DFT results

W(110) (clean surface), reaction MoOF4 → MoOF3* + F* at a full inhibitor layer of acetic acid (bound by AcOH → C2H3O2* + ½ H2; 7.4 per nm²), 1.48 nm² supercell by r²SCAN+rVV10 (remark: not checked against measurements; the inhibitors move aside, over an unknown barrier) => reaction energy before product desorption, relative to the separated reactants -0.83 eV
wurtzite-structure AlN containing 12.5 at.% magnesium and 4.17 at.% tungsten relative to total cations, zero stress, one Al₄₀Mg₆W₂N₄₈ special quasirandom structure (SQS), single-domain by r²SCAN+rVV10 (remark: not checked against measurements) => stiffness coefficient C11 356 GPa, stiffness coefficient C12 134 GPa, stiffness coefficient C13 110 GPa, stiffness coefficient C33 293 GPa, stiffness coefficient C44 109 GPa